Simulation summary

DFT-LDA predicts that a neutral Nb-on-Mo antisite in Nb2MoN3 in P-6m2 (24-atom cell, from the pure elements) (remark: doubtful: it includes the strain energy of another functional's geometry) has a formation energy E_f of -2.1 eV.
PW91 gives the rhombohedral InGaO3 (0001) surface in R-3 (18.8 Å film) (remark: doubtful: it includes the strain energy of another functional's geometry) a surface energy of 1.1 J m⁻².